Simulation summary

| Crystal | Case | Functional | Re-Cl separation at the saddle point (bond formed in the reaction) [angstrom] | Re-Cl interatomic distance at the saddle point, shorter of two bonds the reaction breaks [angstrom] | Re-Cl interatomic distance at the saddle point, longer of two bonds the reaction breaks [angstrom] | Minimum possible magnitude of the TS imaginary frequency [cm⁻¹] |
|---|---|---|---|---|---|---|
| Cl-covered Re(0001) (5.7 Cl atoms per nm² on the terrace) | etch step *ReCl2 + *Cl → ReCl3(g) (the Re is an adatom, and takes Cl from the terrace), simulation cell with a 1.05 nm² cross-section parallel to the surface | r²SCAN+rVV10 | 2.55 | 3.00 | 4.50 | 79 |